Al₃O₃N (amorphous), reaction Al-N + H2 → Al-H + H-N of one molecule with one Al-N bond, at one 1.92 Å bond picked for a low transition state, with the attacked Al bonded to 1 O and 3 N, and the leaving N to 4 Al at angles of 101°, 106° and 133° to the bond, in the product by r2SCAN+rVV10 (remark: a learned potential made the glass; other bonds change too) => distance between the attacked Al and the leaving N 3.20 angstrom, distance of the molecule's attacking hydrogen atom from the attacked aluminum atom 1.66 angstrom, H–H separation between the attacking and transferring atoms of the molecule 3.27 angstrom, separation between the departing nitrogen and the hydrogen being transferred 1.03 angstrom